| Compound | Space group | System | Functional | Remark | Result |
|---|---|---|---|---|---|
| 1T-NbS2 | P-3m1, #164 | sheet, 2-layer-thick film | PBE+D3(BJ) | - | DOS within ~0.2 eV of EF 0.581 states/eV per atom |
| SrMn2P2 | P-3m1, #164 | (11-20) facet, slab thickness = 3.8 Å | PBEsol | - | DOS within ~0.2 eV of EF 0.662 states/eV per atom; spin polarization around the Fermi energy -12.25 %; maximum local spin moment 2.833 Bohr magnetons |
| h-ZrRuP | P-62m, #189 | (10-10) facet, slab thickness = 16.7 Å | r2SCAN | - | DOS within ~0.2 eV of EF 0.607 states/eV per atom |
| TaC | - | (110) film, ~10 Å thick | PBE | - | DOS within ~0.2 eV of EF 0.379 states/eV per atom |
| 1T-TaS2 | - | sheet, 1 monolayer | LDA | - | DOS within ~0.2 eV of EF 0.489 states/eV per atom |
| Fe2Ni | P-3m1, #164 | (10-11) facet, slab thickness = 7.9 Å | PBEsol | - | DOS within ~0.2 eV of EF 1.177 states/eV per atom; spin polarization around the Fermi energy -66.02 %; maximum local spin moment 2.784 Bohr magnetons |
| ZrSnSe2Te2 | Pm, #6 | sheet, 1 monolayer | r2SCAN | - | DOS within ~0.2 eV of EF 0.244 states/eV per atom |
| PdNiGe2 | Pmn21, #31 | (100) facet, slab thickness = 7.0 Å | PBEsol | - | DOS within ~0.2 eV of EF 0.459 states/eV per atom |
| B2 NiAl | - | (110) facet, slab thickness = 10.1 Å | LDA | - | DOS within ~0.2 eV of EF 0.493 states/eV per atom |
| HfNi2Si2 | I4/mmm | (100) surface, 3.8 Å film | revPBE | - | DOS within ~0.2 eV of EF 0.569 states/eV per atom |
| B31 NiSi | - | (100) facet, slab thickness = 10.4 Å | revPBE | - | DOS within ~0.2 eV of EF 0.398 states/eV per atom |
| ε-Fe | - | (0001) facet, slab thickness = 15.4 Å | PBE | doubtful | DOS within ~0.2 eV of EF 1.415 states/eV per atom |
| MoCo | P4/mmm | - | PBE | doubtful | DOS within ~0.2 eV of EF 0.620 states/eV per atom |
| TiSnS2Se2 | C2/m, #12 | - | PBE+rVV10L | - | DOS within ~0.2 eV of EF 0.287 states/eV per atom |
| L10 PdAu | P4/mmm | - | PBEsol | doubtful | DOS within ~0.2 eV of EF 0.664 states/eV per atom |
| beta-Sn | - | (100) facet, slab thickness = 8.9 Å | LDA | - | DOS within ~0.2 eV of EF 0.588 states/eV per atom |
| ZrSn2 | Fddd, #70 | - | r2SCAN | - | DOS within ~0.2 eV of EF 0.337 states/eV per atom |
| WSi2 | - | (110) film, around 9 angstroms thick, outermost tungsten swapped out for molybdenum | PBE | - | DOS within ~0.2 eV of EF 0.469 states/eV per atom |
| CrSb | - | (10-10) film, about 10 Å thick, with Ge for the outermost Sb | PBE | - | DOS within ~0.2 eV of EF 0.635 states/eV per atom; spin polarization around the Fermi energy 7.02 %; maximum local spin moment 2.835 Bohr magnetons |
| α-AgF2 | Pbca | sheet, 2 layers | PBE+D3(BJ) | - | DOS within ~0.2 eV of EF 0.626 states/eV per atom |
| ScAu2 | - | (001) film, about 13 Å thick, with Li for the outermost Au | PBEsol+SOC | doubtful | DOS within ~0.2 eV of EF 0.505 states/eV per atom |
| In2GaNAs2 | Imm2, #44 | - | PBEsol | - | DOS within ~0.2 eV of EF 0.110 states/eV per atom |
| NiCu5 | C2/m, #12 | (100) facet, slab thickness = 11.4 Å | PBE | - | DOS within ~0.2 eV of EF 0.445 states/eV per atom |
| rock-salt ZrC | - | (001) facet, slab thickness = 7.1 Å | RPBE | - | DOS within ~0.2 eV of EF 0.181 states/eV per atom |